First-principles data

| compound | space group | method | result |
|---|---|---|---|
| Cs₂HgPuBr₆ (cesium mercury plutonium bromide) | Pmmn, orthorhombic | r2SCAN+U | electrons per atom (filled shells, Cs 5p) 6.0; band centre from the valence band top (filled shells, Cs 5p) -7.64 eV; electrons per atom (filled shells, Hg 5d) 10; band centre from the valence band top (filled shells, Hg 5d) -4.15 eV; electrons per atom (filled shells, Pu 6d) 2.3; electrons per atom (filled shells, Pu 5f) 4.9 |
| La3Rh2Pd2Ge4 | Immm | r2SCAN | electrons per atom (filled shells, La 5d) 2.0; band centre from the Fermi level (filled shells, La 5d) -2.54 eV; electrons per atom (filled shells, La 4f) 0.2; band centre from the Fermi level (filled shells, La 4f) -1.88 eV; electrons per atom (filled shells, Rh 4d) 8.3; band centre from the Fermi level (filled shells, Rh 4d) -2.96 eV |
| Ba₂La₂CoW₂O₁₂ | R-3m, rhombohedral | r2SCAN+U | electrons per atom (filled shells, Ba 5p) 5.9; band centre from the valence band top (filled shells, Ba 5p) -11.85 eV; electrons per atom (filled shells, La 5d) 1.1; band centre from the valence band top (filled shells, La 5d) -3.71 eV; electrons per atom (filled shells, La 4f) 0.2; band centre from the valence band top (filled shells, La 4f) -2.61 eV |
| MnH₂P₃O₁₀·2H₂O | P2/c, monoclinic | r2SCAN+U+rVV10 | electrons per atom (filled shells, O 2p) 5.0; band centre from the valence band top (filled shells, O 2p) -3.98 eV |
| intermetallic Ti₅Fe₇ | P-3m1, trigonal | r2SCAN | electrons per atom (filled shells, Ti 3d) 2.9; band centre from the Fermi level (filled shells, Ti 3d) -1.91 eV; electrons per atom (filled shells, Fe 3d) 6.8; band centre from the Fermi level (filled shells, Fe 3d) -2.63 eV |
| La3NbO7 | Cmcm | r2SCAN | electrons per atom (filled shells, La 5d) 1.1; band centre from the valence band top (filled shells, La 5d) -2.10 eV; electrons per atom (filled shells, La 4f) 0.2; band centre from the valence band top (filled shells, La 4f) -1.08 eV; electrons per atom (filled shells, Nb 4d) 2.5; band centre from the valence band top (filled shells, Nb 4d) -3.41 eV |
| CrMnB₃ (chromium manganese boride) | Cmcm, orthorhombic | r2SCAN | electrons per atom (filled shells, Cr 3d) 5.0; band centre from the Fermi level (filled shells, Cr 3d) -2.92 eV; electrons per atom (filled shells, Mn 3d) 5.7; band centre from the Fermi level (filled shells, Mn 3d) -2.75 eV; electrons per atom (filled shells, B 2p) 2.6; band centre from the Fermi level (filled shells, B 2p) -5.76 eV |
| intermetallic Sc₄HfAg₃ | P4/mmm, tetragonal | r2SCAN | electrons per atom (filled shells, Sc 3d) 1.8; band centre from the Fermi level (filled shells, Sc 3d) -1.44 eV; electrons per atom (filled shells, Hf 5d) 3.2; band centre from the Fermi level (filled shells, Hf 5d) -1.00 eV; electrons per atom (filled shells, Ag 4d) 9.7; band centre from the Fermi level (filled shells, Ag 4d) -5.32 eV |
| C12H11NO3 | Pc | r2SCAN+rVV10 | electrons per atom (filled shells, N 2p) 3.5; band centre from the valence band top (filled shells, N 2p) -6.33 eV |
| ScTaRu2 | P4/mmm | r2SCAN | electrons per atom (filled shells, Sc 3d) 1.8; band centre from the Fermi level (filled shells, Sc 3d) -2.75 eV; electrons per atom (filled shells, Ta 5d) 3.7; band centre from the Fermi level (filled shells, Ta 5d) -3.27 eV; electrons per atom (filled shells, Ru 4d) 7.4; band centre from the Fermi level (filled shells, Ru 4d) -2.93 eV |
| intermetallic BaPt₂In₂ | I4/mmm, tetragonal | r2SCAN | electrons per atom (filled shells, In 5p) 2.2; band centre from the Fermi level (filled shells, In 5p) -2.98 eV |
| La₂Pt₃Ge₄Si | P-4m2, tetragonal | r2SCAN | electrons per atom (filled shells, La 5d) 2.2; band centre from the Fermi level (filled shells, La 5d) -2.91 eV; electrons per atom (filled shells, La 4f) 0.2; band centre from the Fermi level (filled shells, La 4f) -2.06 eV; electrons per atom (filled shells, Pt 5d) 8.9; band centre from the Fermi level (filled shells, Pt 5d) -4.01 eV |
| Ba2BiMnS5 | Cmc21 | r2SCAN+rVV10 | electrons per atom (filled shells, Ba 5p) 6.0; band centre from the valence band top (filled shells, Ba 5p) -12.05 eV; electrons per atom (filled shells, Bi 6s) 1.9; band centre from the valence band top (filled shells, Bi 6s) -9.89 eV; electrons per atom (filled shells, Bi 6p) 2.2; electrons per atom (filled shells, Mn 3d) 5.4 |
| intermetallic Sr₂Pd₄Ga₃Bi | P-4m2, tetragonal | r2SCAN | electrons per atom (filled shells, Pd 4d) 9.4; band centre from the Fermi level (filled shells, Pd 4d) -3.22 eV; electrons per atom (filled shells, Ga 4s) 1.4; band centre from the Fermi level (filled shells, Ga 4s) -6.34 eV; electrons per atom (filled shells, Ga 4p) 2.2; band centre from the Fermi level (filled shells, Ga 4p) -2.64 eV |
| intermetallic Zr₅RuCu₄ | P4/mmm, tetragonal | r2SCAN | electrons per atom (filled shells, Zr 4d) 3.2; band centre from the Fermi level (filled shells, Zr 4d) -2.17 eV; electrons per atom (filled shells, Ru 4d) 7.4; band centre from the Fermi level (filled shells, Ru 4d) -2.79 eV; electrons per atom (filled shells, Cu 3d) 9.6; band centre from the Fermi level (filled shells, Cu 3d) -3.37 eV |
| Lu₂NBr₃ | C2/m, monoclinic | r2SCAN+rVV10 | electrons per atom (filled shells, Lu 5d) 1.5; band centre from the valence band top (filled shells, Lu 5d) -2.39 eV; electrons per atom (filled shells, Lu 4f) 14; band centre from the valence band top (filled shells, Lu 4f) -3.36 eV; electrons per atom (filled shells, N 2p) 4.2; band centre from the valence band top (filled shells, N 2p) -1.33 eV |